DFT results

Li2MnTeO6 [P-31c]
functional: r²SCAN+U, fully quasi-harmonic
mean linear thermal expansion at 300 K in the full quasi-harmonic approximation by r2SCAN+U: 12.9 10⁻⁶/K